Calculated properties

With hybrid DFT (HSE06), we obtain for ScZrRuRh (F-43m) a C44 of 73.75 GPa, a Voigt-Reuss-Hill Poisson ratio ν_VRH of 0.292, a longitudinal sound velocity v_l (polycrystalline) of 5.875 km/s, an aggregate shear-wave velocity V_S of 3.183 km/s and a Θ_D (elastic) of 412.7 K.
With PET-OMAD-S+D3(BJ) (machine-learned potential), we obtain for Cd5ZnS4Se2 (P3m1) a C44 of 13.56 GPa, a Voigt-Reuss-Hill Poisson ratio ν_VRH of 0.384, a longitudinal sound velocity v_l (polycrystalline) of 3.998 km/s, an aggregate shear-wave velocity V_S of 1.738 km/s and a Θ_D (elastic) of 202.2 K.
Calculations on CdSnSeO6 (P312) with MACE-MPA-0 (machine-learned potential) yield a C44 of 27.06 GPa, a Voigt-Reuss-Hill Poisson ratio ν_VRH of 0.329, a longitudinal sound velocity v_l (polycrystalline) of 5.261 km/s, an aggregate shear-wave velocity V_S of 2.654 km/s and a Θ_D (elastic) of 379.9 K.
Calculations on MgTi4InN2 (P-6m2) with PET-MAD-S 1.6 (machine-learned potential) yield a C44 of 66.37 GPa, a Voigt-Reuss-Hill Poisson ratio ν_VRH of 0.232, a longitudinal sound velocity v_l (polycrystalline) of 6.475 km/s, an aggregate shear-wave velocity V_S of 3.827 km/s and a Θ_D (elastic) of 517.8 K.
Calculations on Ir2Si (Fm-3m) with DFT-PBEsol yield a C44 of 45.59 GPa, a Voigt-Reuss-Hill Poisson ratio ν_VRH of 0.377, a longitudinal sound velocity v_l (polycrystalline) of 4.919 km/s, an aggregate shear-wave velocity V_S of 2.188 km/s and a Θ_D (elastic) of 300.4 K.
Calculations on ScZrAg4Ga2 (P-6m2) with MACE-MPA-0 (machine-learned potential) yield a C44 of 32.53 GPa, a Voigt-Reuss-Hill Poisson ratio ν_VRH of 0.345, a longitudinal sound velocity v_l (polycrystalline) of 4.332 km/s, an aggregate shear-wave velocity V_S of 2.109 km/s and a Θ_D (elastic) of 263.9 K.
With MACE-MPA-0 (machine-learned potential), we obtain for CaAl2C2 (P-3m1) a C44 of 74.57 GPa, a Voigt-Reuss-Hill Poisson ratio ν_VRH of 0.225, a longitudinal sound velocity v_l (polycrystalline) of 8.837 km/s, an aggregate shear-wave velocity V_S of 5.262 km/s and a Θ_D (elastic) of 736.2 K.
With PET-OMat-S (machine-learned potential), we obtain for ordered Cs0.5Rb0.5ZnP (P-3m1) a C44 of 11.33 GPa, a Voigt-Reuss-Hill Poisson ratio ν_VRH of 0.239, a longitudinal sound velocity v_l (polycrystalline) of 3.898 km/s, an aggregate shear-wave velocity V_S of 2.283 km/s and a Θ_D (elastic) of 247.9 K.
With SevenNet-l3i5 (machine-learned potential), we obtain for Rb3O4F (I4/mmm) a C44 of 7.98 GPa, a Voigt-Reuss-Hill Poisson ratio ν_VRH of 0.266, a longitudinal sound velocity v_l (polycrystalline) of 3.231 km/s, an aggregate shear-wave velocity V_S of 1.824 km/s and a Θ_D (elastic) of 216.3 K.
With PET-MAD-S 1.6 (machine-learned potential), we obtain for LaCoPoO6 (P312) a C44 of 54.28 GPa, a Voigt-Reuss-Hill Poisson ratio ν_VRH of 0.329, a longitudinal sound velocity v_l (polycrystalline) of 5.514 km/s, an aggregate shear-wave velocity V_S of 2.786 km/s and a Θ_D (elastic) of 389.5 K.
Calculations on Fe5Al4Si (P4/mmm) with PET-OMat-S (machine-learned potential) yield a C44 of 133.8 GPa, a Voigt-Reuss-Hill Poisson ratio ν_VRH of 0.273, a longitudinal sound velocity v_l (polycrystalline) of 7.114 km/s, an aggregate shear-wave velocity V_S of 3.977 km/s and a Θ_D (elastic) of 582.8 K.
With SevenNet-0 (machine-learned potential), we obtain for Zr2MoC (P-6m2) a C44 of 14.40 GPa, a Voigt-Reuss-Hill Poisson ratio ν_VRH of 0.389, a longitudinal sound velocity v_l (polycrystalline) of 4.817 km/s, an aggregate shear-wave velocity V_S of 2.054 km/s and a Θ_D (elastic) of 269.3 K.
With PET-MAD-S 1.6 (machine-learned potential), we obtain for YZrCu2Sn2 (P-6m2) a C44 of 59.59 GPa, a Voigt-Reuss-Hill Poisson ratio ν_VRH of 0.285, a longitudinal sound velocity v_l (polycrystalline) of 4.411 km/s, an aggregate shear-wave velocity V_S of 2.419 km/s and a Θ_D (elastic) of 293.8 K.
Calculations on MgPtAgIn (F-43m) with DFT-PBEsol yield a C44 of 66.16 GPa, a Drude ħω_p (rms average over x, y and z) of 7.757 eV, an orientationally averaged ρλ figure of merit of 9.567 10⁻¹⁶ Ω m² and a Voigt-Reuss-Hill Poisson ratio ν_VRH of 0.379.
With MACE-MPA-0 (machine-learned potential), we obtain for In2SnSb (R3m) a C44 of 11.66 GPa, a Voigt-Reuss-Hill Poisson ratio ν_VRH of 0.382, a longitudinal sound velocity v_l (polycrystalline) of 2.579 km/s, an aggregate shear-wave velocity V_S of 1.125 km/s and a Θ_D (elastic) of 121.2 K.
With PET-MAD-S 1.6 (machine-learned potential), we obtain for CsCdAs (P4/nmm) a C44 of 11.34 GPa, a Voigt-Reuss-Hill Poisson ratio ν_VRH of 0.227, a longitudinal sound velocity v_l (polycrystalline) of 2.604 km/s, an aggregate shear-wave velocity V_S of 1.547 km/s and a Θ_D (elastic) of 160.8 K.
With DFT (LDA), we obtain for Ge4STe3 (R-3m) a C44 of 69.78 GPa, a Voigt-Reuss-Hill Poisson ratio ν_VRH of 0.191, a longitudinal sound velocity v_l (polycrystalline) of 4.481 km/s, an aggregate shear-wave velocity V_S of 2.769 km/s and a Θ_D (elastic) of 317.0 K.
With PET-MAD-S 1.6 (machine-learned potential), we obtain for Ti2WNbC4 (P4mm) a C44 of 133.0 GPa, a Voigt-Reuss-Hill Poisson ratio ν_VRH of 0.237, a longitudinal sound velocity v_l (polycrystalline) of 7.637 km/s, an aggregate shear-wave velocity V_S of 4.484 km/s and a Θ_D (elastic) of 675.5 K.
Calculations on ordered Hf0.5Zr0.5RuBi (P-4m2) with PET-OMAD-S (machine-learned potential) yield a C44 of 20.50 GPa, a Voigt-Reuss-Hill Poisson ratio ν_VRH of 0.398, a longitudinal sound velocity v_l (polycrystalline) of 3.821 km/s, an aggregate shear-wave velocity V_S of 1.576 km/s and a Θ_D (elastic) of 191.1 K.
Calculations on KNaSrSn (F-43m) with DFT-PBEsol yield a C44 of 15.39 GPa, a Voigt-Reuss-Hill Poisson ratio ν_VRH of 0.231, a longitudinal sound velocity v_l (polycrystalline) of 3.303 km/s, an aggregate shear-wave velocity V_S of 1.953 km/s and a Θ_D (elastic) of 201.9 K.
With PET-OMAD-S (machine-learned potential), we obtain for BaLaIr2Ge2 (P4mm) a C44 of 28.56 GPa, a Voigt-Reuss-Hill Poisson ratio ν_VRH of 0.243, a longitudinal sound velocity v_l (polycrystalline) of 3.542 km/s, an aggregate shear-wave velocity V_S of 2.063 km/s and a Θ_D (elastic) of 235.1 K.
With Stillinger-Weber (force field), we obtain for ordered Cd0.875Hg0.125Se (P3m1) a C44 of 26.91 GPa, a Voigt-Reuss-Hill Poisson ratio ν_VRH of 0.267, a longitudinal sound velocity v_l (polycrystalline) of 3.908 km/s, an aggregate shear-wave velocity V_S of 2.204 km/s and a Θ_D (elastic) of 241.2 K.
Calculations on Ca3Mg3Ga2 (P-62m) with PET-OMAD-S (machine-learned potential) yield a C44 of 25.16 GPa, a Voigt-Reuss-Hill Poisson ratio ν_VRH of 0.291, a longitudinal sound velocity v_l (polycrystalline) of 4.513 km/s, an aggregate shear-wave velocity V_S of 2.450 km/s and a Θ_D (elastic) of 274.3 K.
With PET-OMat-S (machine-learned potential), we obtain for Hg5SeTe4 (I-4m2) a C44 of 20.30 GPa, a Voigt-Reuss-Hill Poisson ratio ν_VRH of 0.318, a longitudinal sound velocity v_l (polycrystalline) of 2.634 km/s, an aggregate shear-wave velocity V_S of 1.360 km/s and a Θ_D (elastic) of 137.7 K.